Simulation summary

Compound	Symmetry	Case	Method	Remark	Result
intermetallic IrRhCoAl3	P4mm	-	HSE06	-	density of states within about 0.4 eV of the Fermi level 0.171 states/eV per atom; spin polarisation near the Fermi level 21.49 %; largest spin moment on one atom 1.321 μB
Y5InSe4	I4/m	-	PET-OMat-S (machine-learned potential)	-	shear modulus (Hill average) 32.99 GPa; Young's modulus (Hill average) 84.56 GPa; elastic constant C11 136.7 GPa; elastic constant C12 35.36 GPa; elastic constant C13 19.66 GPa; elastic constant C33 158.2 GPa
Ti3SiO8	Pm	-	r2SCAN	-	theoretical widest gap near the Fermi level 3.069 eV; theoretical gap between filled and empty levels 3.069 eV
La2Pt4AlGe3 (lanthanum platinum aluminum germanide)	P-4m2	point defect Ba_{La}, 1-in-8 replacement	r2SCAN	-	density of states within about 0.4 eV of the Fermi level 0.514 states/eV per atom
wurtzite-stannite MgCu2SiSe4	-	-	B3LYP	-	theoretical widest gap near the Fermi level 2.227 eV; theoretical gap between filled and empty levels 2.227 eV
intermetallic La5GaAl2	I4/mcm	neutral point defect V_{La} (6-fold site), 32 atoms per supercell	HSE06	-	density of states within about 0.4 eV of the Fermi level 0.760 states/eV per atom
intermetallic Sc2RhGa8	Cmmm	point defect Hf_{Sc}, 1-in-6 replacement	HSE06	doubtful: it includes the strain energy of another functional's geometry	substitution energy 0.52 eV
A15 Nb3Au	-	point defect Ca_{Au}, 1-in-8 replacement	HSE06	-	density of states within about 0.4 eV of the Fermi level 0.917 states/eV per atom
ScAu2Si (scandium gold silicide)	Cmcm	(0 0 1) facet, 3.5 Å thick film	HSE06	-	theoretical band gap 0.00 eV
Nb2CrFe3	R-3m	Sb substituting for Cr, 1 in 4	PBEsol+DMFT	-	largest lasting moment of a d shell in the paramagnet 0.534 μB; largest instantaneous moment of a d shell 1.967 μB
SrMg2PtGa	I4mm	(100) surface, 8.7 Å film	r2SCAN	-	density of states within about 0.2 eV of the Fermi level 0.523 states/eV per atom
intermetallic Zr2AuAl2	C2/m	point defect Ag_{Au}, 1-in-6 replacement	SevenNet-0 (machine-learned potential)	-	substitution energy 1.00 eV